With DFT (r2SCAN), we obtain for Tc_Si in 4H-SiC (4H polytype, charge -1, on the Si site with 4 C at 1.89 to 1.90 Å) a Bader charge of C (one atom 2.0 Å from the defect's centre, the lower in value of 2 sorts there) of -2.44 e, a Bader charge of C (mean over 3 atoms 2.0 Å from the defect's centre, the higher in value of 2 sorts there) of -2.36 e and a Bader charge of Si (mean over 11 atoms 3.1 Å from the defect's centre) of 2.72 e.
Calculations on a C atom (in C8H13Pt; bonded to 3 H and Pt) of reacted Pt(MeCp)Me3 (split into C8H13Pt (on Ta) and CH3 (on Ta)) on bare Ta(110) slab (coverage 0.81 per nm²) with r²SCAN on r²SCAN+rVV10 geometries (remark: other products may be lower) yield a Bader charge of C (ground state) of -0.17 e, a Bader charge of C (with the core hole, counting its charge) of -1.09 e and an adsorbate's gain of Bader electrons with the core hole (which overstates the charge transfer) of 0.80.
With r²SCAN on r²SCAN+rVV10 geometries, we obtain for a C atom (in C8H20N2Si; bonded to 3 H and C; one of 4 alike) of reacted SiH2(NEt2)2 (split into C8H20N2Si (on Ir) and 2 × H (on Ir)) on bare Ir(111) slab (coverage 0.63 per nm²) (remark: other products may be lower) a Bader charge of C (ground state) of 0.05 e and a range of the initial-state C 1s shifts over the like atoms (highest less lowest) of 0.41 eV.
With r²SCAN on r²SCAN+rVV10 geometries, we obtain for a C atom (in a molecule with no bond to the surface; bonded to 3 H and C; one of 2 alike) of intact adsorbed acetone on Si(100)-(2×1) with every dimer capped by one OH and one H, the OH groups aligned on one side of the row (coverage 0.85 per nm²) (remark: the surface is metastable, as it has a lower form; at best metastable, as a reacted form is lower) a Bader charge of C (ground state) of -0.03 e, a Bader charge of C (with the core hole, counting its charge) of -1.15 e and an adsorbate's gain of Bader electrons with the core hole (which overstates the charge transfer) of 0.08.
Calculations on a C atom (in C16H40N4Ta, which has no bond to the surface; bonded to 3 H and C; one of 9 alike) of reacted Ta(NtBu)(NEt2)3 (turned into C16H40N4Ta (with H from the slab, with no bond to the surface)) on Ru(0001), with a full layer of H in fcc hollows (coverage 0.63 per nm²) with r²SCAN on r²SCAN+rVV10 geometries (remark: other products may be lower) yield a Bader charge of C (ground state) of 0.05 e and a range of the initial-state C 1s shifts over the like atoms (highest less lowest) of 0.72 eV.